First-principles data

interstitial O near the interface of amorphous ZrO2 on amorphous Al2O3, 5.3 Å into the amorphous ZrO2 from interface 1, bonded to 1 O + 2 Zr at charge +2, bonded to 3 Zr at charge -2 by TASK (remark: one site in one model; the glass itself may hold the carrier; the defect moves or rebonds away from this site; the same calculation in HSE06 missed its lab check) → thermodynamic charge-state transition energy (+2/+1) measured from the valence band top of amorphous ZrO2 0.18 eV
polar o-ZrO2 co-doped on the cation sublattice with Y (3.12%) and V (3.12%), zero pressure, single Zr30YVO64 SQS realization, uniform (no nucleation or domain walls) switching via Pbcm with through-plane O displacement past the cations by LDA (remark: not checked against measurements) → ferroelectric switching barrier 120.4 meV per formula unit, energy of the switched state relative to the initial state, with the dopant sites unchanged -1.2 meV per formula unit, spontaneous polarization Ps (half the switched charge along c) 69.8 μC cm⁻²
the reaction AlH3(N(CH3)3)* → AlH2(N(CH3)3)* + H* on Al-terminated Al3Ta(110) precovered with 7.2 Cl per nm², 1.4 nm² cell by harmonic transition-state theory on rev-vdW-DF2 (remark: this method missed its lab check on clean surfaces' barriers; the surface itself rearranges; an adsorbed state may be short-lived; the layer has a lower arrangement that the search missed; may include a further rebuilding of the surface; may be too fast, as any rise to the separated fragments isn't counted) → base-10 logarithm of the forward reaction rate constant in s⁻¹ at 200 °C 12.0, base-10 logarithm of the forward reaction rate constant in s⁻¹ at 300 °C 12.1, base-10 logarithm of the forward reaction rate constant in s⁻¹ at 400 °C 12.2
vacancy-compensated Ti-doped rocksalt Zn0.67Mg0.33O (Ti on 4.17% and vacancies on 4.17% of all cation sites), relaxed lattice parameters and positions (zero stress), one Zn28Mg16Ti2O48 SQS, no configurational averaging by r2SCAN+rVV10 → average effective coordination number of Zn 5.9, mean bond length of zinc atoms 2.119 Å, average effective coordination number of Mg 5.9, mean bond length of magnesium atoms 2.096 Å, average effective coordination number of Ti 5.9, mean bond length of titanium atoms 1.975 Å